First-principles data

Calculations on cubic CoNiAl2 (space group #225) with r2SCAN yield a net magnetization of 0.30 μ_B/atom.
Calculations on a 2D form of MnTiO2Br2 with PBEsol yield a net magnetization of 0.83 μ_B/atom.
Calculations on tetragonal KLaRu2O6 (space group #123) with PBEsol (remark: doubtful) yield a net magnetization of 0.07 μ_B/atom.
When unstrained Fe (Im-3m) is measured, the saturation moment per atom is 2.2 μB (bulk). Calculations on cubic elemental iron (Fe) (space group #229) (under biaxial strain of -0.8% in the (001) plane) with r2SCAN yield a net magnetization of 2.36 μ_B/atom.